Computed values

[DFT-r2SCAN] cubic CaPd₃Rh₄O₁₂ (space group Im3̄): nearest-neighbour Pd–O distance = 1.99 Å, nearest-neighbour Rh–O distance = 2.00 Å, nearest-neighbour Ca–O distance = 2.62 Å
[DFT-r2SCAN] Mg3Ag6In2 (space group C2/m): CIELAB lightness L* = 87, CIELAB red-green coordinate a* = -2, b* coordinate in CIELAB colour space = -3, metric chroma C*_ab = 3